DFT results

- orthorhombic Sc₂Ge₃Cl (Cmcm): r²SCAN+rVV10 modulus of rigidity 56 GPa, Young's modulus (Y) 137 GPa
- Li7Nb9O18 (Cm): r2SCAN cell volume per atom 10 Å³/atom
- chalcopyrite CaGeN₂: r2SCAN modulus of rigidity 54.8 GPa, Young's modulus (Y) 144 GPa
- monoclinic PtHf₆C₄Cl₃ (C2/m): r2SCAN cell volume per atom 16 Å³/atom
- Zr3TaN4 (Pm-3m): r²SCAN+rVV10 weighted surface energy of the Wulff shape 2.02 J/m^2, Wulff area fraction of the main facet family 70 %, particle flatness (Wulff model) 1, elongation of the equilibrium crystal habit 1, Wulff shape sphericity Ψ 0.89, E_form (5 nm NP) -1.570 eV atom⁻¹
- In4GaAs5 (I-4): r²SCAN+rVV10 E_f -0.4 eV atom⁻¹
- orthorhombic NaCsSbClF₆ (Cmc2₁): G0W0 from r²SCAN, before the exciton calculated E_g (G0W0, no excitonic correction) 7.93 eV
- Ag7BeCdIn23As16Se16 (P-42m): HSEsol magnetization M 0.0 μ_B/atom
- Ca5CdWO6F6 (P1): r2SCAN bulk modulus B 103 GPa
- (100) monoclinic Cd₇Mg₈AgTe₁₆ surface (Pm): BEEF-vdW, on RPBE's structures energy of adsorption E_ad of chlorine at the BEEF-vdW level -0.43 eV
- (001) orthorhombic NaCsSiAs₂ surface (Fddd): r2SCAN ionization energy 2.0 eV
- monoclinic arsenic anhydride (As₂O₅) (C2/c): r²SCAN for the defects, against the other code's G0W0 band edges p-type doping limit above the G0W0 VBM 2.14 eV, n-type dopability limit E_C − E_F (E_C from one-shot GW) -0.52 eV
- Sn3O4 (P21/c): HSE06 magnetization M 0.0 μ_B/atom
- hexagonal Mo₃Y₂N₆ (P6₃/mcm): HSE06 calculated E_g 0.6 eV
- rhombohedral La₂Sr₂O₅ (R-3m): r²SCAN+rVV10 modulus of rigidity 36 GPa, Young's modulus (Y) 96 GPa
- YRhAsO (P4/nmm): PBEsol bulk modulus B 114 GPa